SnLuSbO6 (2-1-12) (P312, trigonal) by r2SCAN => specific surface energy 1.33 J/m²
inverse Heusler AlCoFe2 (111) by r2SCAN => specific surface energy 2.44 J/m²
ZnBeO2 (Pna21), (010) surface by r2SCAN+rVV10 => specific surface energy 1.51 J/m²
LuMoO4 (C2/c), (11-1) surface by r2SCAN => specific surface energy 1.17 J/m²